Calculations on AuNiGa2 (P3m1) with GGA-PBEsol yield a formation energy from the elements of -0.06 eV atom⁻¹.

Calculations on NiAs-type NbS (P6₃/mmc) (under uniaxial strain of -3% in the [1-100] direction) with r²SCAN yield a near-Fermi-level density of states (DOS, window half-width ≈ 0.2 eV) of 0.643 states/eV per atom, a ⟨vF⟩ of 5.451 10⁵ m/s, a strain-induced change in total energy of 7.557 meV per atom and a uniaxial stress (+ tensile, − compressive) of -5.371 GPa.

With r2SCAN+D3(BJ), we obtain for ZrS₂I₂ (P-1) ((001) biaxial strain, ε = +0.5%) a strain-induced change in total energy of 0.265 meV per atom and a mean in-plane normal stress in the tension-positive convention of 0.321 GPa.

With SCAN+rVV10, we obtain for VPt₃Se₆Te₂ (P3m1) (under uniaxial strain of -2% in the [11-20] direction) a near-EF spin polarization of 37.98 % and a largest local magnetic moment (spin contribution) of 1.850 Bohr magnetons.